formula; space group; theory; result
MnCsSbCl6; P312, no. 149; r2SCAN+U+rVV10; avg. spin mag. moment per Mn (own + induced) 5 Bohr magnetons
Mg14SiBi; P-6m2; DFT-r2SCAN; density of states at the Fermi level with spin-orbit coupling 0.38 per eV per atom
In2Ta3TiC2; P3m1, no. 156; DFT-r2SCAN; "unscreened Drude ħω_p 3.58 eV; minimum unscreened ħω_p over polarizations 2.38 eV; first (lowest) plasmon energy 17.75 eV; solar-weighted absorptance of an optically thick sample 48 %; visible light transmittance of a 10 nm film 27 %; width of the photon-energy range with hyperbolic dispersion 0.00 eV"
Sr2Pd3Zn4Ga; P-4m2; DFT-r2SCAN; enthalpy of formation -0.52 eV atom⁻¹
LiPdInF6; P42nm; r2SCAN shifted to the HSE06 gap; "long-wavelength index of refraction 1.56; high-frequency dielectric constant ε_∞ 2.42; RI at 589 nm 1.57; Δn (long-wavelength limit) 0.029; birefringence (λ = 589 nm) 0.028; Abbe number V_d 43"
ZnAu6Zr; C2/m, no. 12; DFT-r2SCAN; "CIE L* 80; CIELAB a* 2; b* value 0.00; CIELAB chroma C* 2"
Zn4IrZr5; P4/mmm, no. 123; DFT-r2SCAN; interband ε_2 averaged over 800–2500 nm 34
Y2Rh2Ag; P4/mbm; DFT-r2SCAN; "unscreened Drude ħω_p 3.61 eV; minimum unscreened ħω_p over polarizations 3.44 eV; first (lowest) plasmon energy 11.63 eV; solar-weighted absorptance of an optically thick sample 42 %; visible light transmittance of a 10 nm film 19 %; width of the photon-energy range with hyperbolic dispersion 0.00 eV"